First-principles data

| formula | symmetry | case | functional | remark | result |
|---|---|---|---|---|---|
| Rb2Li2PbO4 | No. 12 | - | SCAN | - | directionally averaged hole effective mass (harmonic mean) 2.211 m_0 |
| NaAuCdSiS2Se2 | No. 1 | - | HSE06 hybrid DFT | - | theoretical electronic band gap 2.40 eV |
| LuTiSi | No. 129 | - | r2SCAN+SOC | - | mean density of states in a window of roughly ±0.2 eV centred on E_F 0.800 states/eV per atom |
| ZrGa2-type TiAl2 | - | - | HSE06 hybrid DFT | without LO-TO splitting | highest optical phonon frequency at Γ 355 1/cm |
| CsRbK2I4 | No. 10 | - | r2SCAN meta-GGA | - | ρ 3.367 g/cc; mean distance to the closest neighbouring atom 3.611 Å; unit-cell parameter a 8.984 Å; unit cell dimension b 5.178 Å; lattice constant c 9.034 Å; cell angle beta (conventional cell) 109.3 degrees |
| Mo6RhCu | No. 200 | - | MACE-MPA-0 (machine-learned potential) | without LO-TO splitting | highest optical phonon frequency at Γ 183 1/cm |
| Y2In2GaN5 | No. 166 | -2.25% (10-10) biaxial strain, out-of-plane dimension fixed | HSE06 hybrid DFT | without LO-TO splitting | highest optical phonon frequency at Γ 649 1/cm |
| kotulskite (PdTe) | P63/mmc | - | PET-OMat-S (machine-learned potential) | without LO-TO splitting | highest optical phonon frequency at Γ 169 1/cm |
| Cd2AlPO2 | No. 36 | - | MACE-MPA-0 (machine-learned potential) | - | V/N 17.3 A^3/atom |
| K2PbSTe | No. 11 | under +3.6% shear between [100] and [010] | HISS+SOC | - | theoretical min. direct gap 1.769 eV |
| ZrAgAu | I4mm | on the lattice of TiAgAu | DFT (PBEsol) | without LO-TO splitting | highest optical phonon frequency at Γ 242 1/cm |
| WPd2Ag | P4/mmm | - | MACE-MPA-0 (machine-learned potential) | - | minimum optical phonon frequency ω_min at the Γ point (imaginary modes negative) 78.47 1/cm |
| MoPtAl2 | No. 123 | (001) plane strained biaxially by -1% | DFT (PBEsol) | - | minimum optical phonon frequency ω_min at the Γ point (imaginary modes negative) 112.0 1/cm |
| CsBiS2 | No. 160 | - | SCAN | - | conduction-band effective mass 0.25 m_0 |
| TiHfMoSi6 | No. 3 | - | DFT-LDA | doubtful: it includes the strain energy of another functional's geometry | formation energy -0.59 eV per atom |
| NiAs-type barium monoxide | - | uniaxially strained by -1.2% along [1-100] | PET-OMat-S (machine-learned potential) | - | strain-induced change in total energy 0.669 meV per atom; longitudinal stress in uniaxial tension (+) or compression (−) -0.803 GPa |
| CaNi2Ga | No. 166 | - | M06-SX | - | theoretical electronic band gap 0.00 eV |
| NaAu2PSe4 | No. 23 | at p = 1.5 GPa | DFT (PBEsol) | - | theoretical electronic band gap 0.30 eV |
| Mg4Sn3GeSb8 | P1 | - | PET-OMAD-S (machine-learned potential) | - | minimum optical phonon frequency ω_min at the Γ point (imaginary modes negative) 28.00 1/cm |
| Mg2Sn2P3Sb | No. 5 | - | r2SCAN meta-GGA | - | V/N 27.1 A^3/atom |
| BaSr5SPo3Te2 | Cm | - | HSE06 hybrid DFT | - | formation energy -1.88 eV per atom |
| In2B2PSb3 | No. 160 | - | GAM | - | mean density of states in a window of roughly ±0.2 eV centred on E_F 0.200 states/eV per atom |
| LuScCS | No. 160 | - | HSE06 hybrid DFT | doubtful | theoretical electronic band gap 0.29 eV |
| Sc2TiPd3 | No. 10 | - | PBEsol+DMFT | - | max. long-lived d moment (PM state) 0.298 μ_B; max. instantaneous d moment 1.645 μ_B; mass enhancement factor 1.131 |